First-principles data

Task: estimate the HSE result for CaHfPb2O6 in F-43m.
Answer: calculated band gap 4.26 eV

Task: estimate the MS-PBEl result for hafnium nitride (HfN) in P6_3/mmc (-1.5% uniaxial strain along [0001]).
Answer: calculated band gap 0.00 eV
In the lab, unstrained HfN (Fm-3m) shows a band gap of 0 eV (a metal, no gap).

Q: What does GGA-PBEsol give for Sr4Ni3PdIn4 in Pm (+2% biaxial strain in the (010) plane)?
A: The calculated band gap is 0.00 eV.

Q: What does HSE give for H8NC3Cl in P2_1/c?
A: The calculated band gap is 6.97 eV.

Q: What does MN12-SX give for Sb2AsS2 in C2/m (+4.5% biaxial strain in the (100) plane, other dimensions held)?
A: The calculated band gap is 1.02 eV.

Q: What does GGA-PBEsol give for ScSiO in R-3m (on the lattice of YSiO) (remark: doubtful: the gap is so narrow that the bands may be crossed or inverted)?
A: The calculated band gap is 0.10 eV.

Q: What does M05-2X give for Na2AuGaF6 in C2/m (+1% biaxial strain in the (100) plane)?
A: The calculated band gap is 8.20 eV.

Task: estimate the HSE result for SrIr2SiGe in I4mm.
Answer: calculated band gap 0.00 eV

Task: estimate the evGW@r²SCAN result for PbHgSSe in P3m1.
Answer: calculated band gap 1.04 eV

Task: estimate the r²SCAN result for Pd2PtCd2O8 in C2/m (on the lattice of Pd2PtZn2O8).
Answer: calculated band gap 1.55 eV

Task: estimate the HSE06+D3(BJ) result for ZrTi4Te10 in P-3m1.
Answer: calculated band gap 0.00 eV

Task: estimate the HSE12s+SOC result for Sr2Ir in C2/m.
Answer: calculated band gap 0.00 eV